Computed values

When ZrRh3Zn2 in P-3m1 is calculated with HSE, the density of states within about 0.4 eV of the Fermi level is 0.283 states/eV per atom.
When the point defect Fe_Co (site 1 of 4) in V₂MnCo₉ in P4/mmm, No. 123 (5.56% Fe-doped) is calculated with GGA-PBEsol (remark: doubtful), the lattice constant a is 3.460 Å, the lattice constant c is 10.37 Å, the mean distance from the doped site to its 12 nearest neighbours is 2.432 Å and the change in volume per atom is 0.224 %.
When Ti3Ag3S8 in R-3m is calculated with GGA-PBEsol, the density of states within about 0.4 eV of the Fermi level is 0.372 states/eV per atom.
We ran PET-OMat-S (machine-learned potential) on Zr₈Sn₃SiGe₄ in Cm, No. 8 and found that its transverse speed of sound in a polycrystal is 2.676 km/s and its elastic Debye temperature is 325.2 K.
When the point defect Hf_Sc (next to 10 In and 2 Sc) in Sc₃In₇ in P1̄, No. 2 (substitution level 1/9) is calculated with WC (remark: doubtful: it includes the strain energy of another functional's geometry), the substitution energy is 0.7 eV.
We ran r2SCAN+rVV10 on the (001) surface of anti-B-sesquioxide-type Mg3N2 in C2/m (10.6 Å film) and found that its work function is 3.6 eV.
We ran rVV10 on the point defect Ca_Ta (site 2 of 2) in 6R-tantalum disulfide (substitution level 1/8) and found that its substitution energy is 0.8 eV.
When the point defect V_Pd⁰ in Co₂PdNi in I4̄m2, No. 119 (32-atom simulation cell, with respect to the elemental phases) is calculated with GGA-PBEsol, the formation energy is 2.0 eV.
We ran HISS on the (11-20) surface of SrAgP in P63/mmc (6.5 Å film) and found that its computed band gap is 0.9 eV.
We ran r²SCAN on the point defect Sb_S (4-fold site) in AgBS₂ in R3c, No. 161 (substitution level 1/12) and found that its lattice constant a is 15.84 Å, its lattice constant c is 7.171 Å, its mean distance from the doped site to its nearest neighbour is 2.228 Å and its change in volume per atom is 1.972 %.
We ran GGA-PBEsol on the point defect Ru_Ta (6-fold site) in epsilon-tantalum nitride in P6̄2m, No. 189 (substitution level 1/18) and found that its density of states within about 0.4 eV of the Fermi level is 0.174 states/eV per atom.
When the point defect As_Al⁰ (site 1 of 7) in Al₇P₃As₄ in R3m, No. 160 (42-atom simulation cell, with respect to the elemental phases) is calculated with HSE (remark: doubtful: it includes the strain energy of another functional's geometry), the formation energy is 2.9 eV.
When the point defect V_In⁰ in InBi₃Te₄ in I4/mmm, No. 139 (supercell of 40 atoms) is calculated with GGA-PBEsol (remark: doubtful), the density of states within about 0.4 eV of the Fermi level is 0.492 states/eV per atom.
When Ni3AgAl4 in P4/mmm is calculated with GGA-PBEsol, the lowest optical phonon at the zone centre (negative if imaginary) is 73.12 cm⁻¹.
We ran vdW-DF2 on Ca2Rh2SnSiN2 in P21/m (remark: doubtful: it includes the strain energy of another functional's geometry) and found that its formation energy is -0.7 eV/atom.
We ran LAK on Nb substituting for Pt (site 1 of 2) in TiSnPt2S8 in P2/m (1 in 4) (remark: doubtful: it includes the strain energy of another functional's geometry) and found that its substitution energy is -1.4 eV.
When the point defect Si_Al (4-fold site) in Ba₄CaInAl₅ in P6̄m2, No. 187 (substitution level 1/20) is calculated with BEEF-vdW, the density of states within about 0.4 eV of the Fermi level is 0.616 states/eV per atom.
We ran r²SCAN on a (110) thin film of VRu (approx. thickness 8 Å, Mn instead of the outermost Ru) (remark: doubtful) and found that its work function is 4.5 eV.
When Cd₄HgS₄Te in Cm, No. 8 is calculated with HISS, the electron effective mass is 0.14 m_e.
When the point defect V_Nb⁰ in NaLiNb₂Se₄ in P3̄m1, No. 164 (supercell of 32 atoms) is calculated with r²SCAN, the mean outward shift of the defect site's first shell of neighbours is 0.008 Å and the largest shift of a host atom is 0.155 Å.
When La₄In₃ in R3̄, No. 148 is calculated with SevenNet-l3i5 (machine-learned potential) (remark: without LO-TO splitting), the highest zone-center phonon is 90 cm-1.
When the point defect B_Ge in cubic indium germanate (substitution level 1/8) is calculated with AM05, the net spin moment of the cell is 0.999 μB and the largest spin moment on one atom is 0.311 μB.
We ran PET-MAD-S 1.6 (machine-learned potential) on the (110) surface of full-Heusler TiRu₂Si (6.3-Å-thick slab) and found that its surface energy is 2.8 J/m2.
When Be₂SnPbSb₄ in I4̄, No. 82 is calculated with HSE (remark: doubtful: it includes the strain energy of another functional's geometry), the energy of mixing from BeSnSb2 and BePbSb2 in the I-42d structure is 1.061 meV/atom.